First-principles data

With DFT-HSE06, we obtain for Be on Ga's site next to F on N's site in wurtzite GaN in P63mc (in its lowest form at each charge) (remark: not checked against measurements) a transition level above the valence band top at a hydrostatic volume change of -1.5% (+1/-1) of 3.077 eV, a transition level above the valence band top at a hydrostatic volume change of +1.5% (+1/-1) of 3.089 eV, a transition level above the valence band top at -2% biaxial strain in the (001) plane (+1/-1) of 2.977 eV, a transition level above the valence band top at -1% strain under uniaxial stress along [100] in the most favourable orientation (+1/-1) of 2.982 eV and a transition level above the valence band top at +1% strain under uniaxial stress along [100] in the most favourable orientation (+1/-1) of 3.040 eV.
With DFT-HSE06, we obtain for a pair made of Sr on the Hf site and N on the O site in monoclinic HfO2 (global-minimum configuration found for each charge state) (remark: the supercell may bias an open shell's anisotropy; not checked against measurements) a transition level above the valence band top at a hydrostatic volume change of -1.5% (+3/+2) of 1.023 eV, a transition level above the valence band top at a hydrostatic volume change of +1.5% (+3/+2) of 1.079 eV, a transition level above the valence band top at -2% biaxial strain in the (001) plane (+3/+2) of 1.034 eV, a transition level above the valence band top at +2% biaxial strain in the (001) plane (+3/+2) of 1.148 eV, a transition level above the valence band top at -1% strain under uniaxial stress along [100] (+3/+2) of 1.043 eV and a transition level above the valence band top at +1% strain under uniaxial stress along [100] (+3/+2) of 1.067 eV.